We ran PBEsol + transition-state theory with r2SCAN vibrations on MoSi2 (I4/mmm) (stoichiometric crystal) (remark: the same calculation in r2SCAN missed its lab check on diffusion in compounds; a lower path may exist; may not be converged with the cell's size) and found that its Arrhenius activation energy of the c-axis mass-transport diffusion coefficient of Mo (not the tracer coefficient) at 300 °C is 8.45 eV, its log10 of the mass-transport (non-tracer) diffusion coefficient of Mo along the c axis in cm²/s at 100 °C is -111.8, its log10 of the mass-transport (non-tracer) diffusion coefficient of Mo along the c axis in cm²/s at 300 °C is -72.0 and its log10 of the mass-transport (non-tracer) diffusion coefficient of Mo along the c axis in cm²/s at 400 °C is -60.9.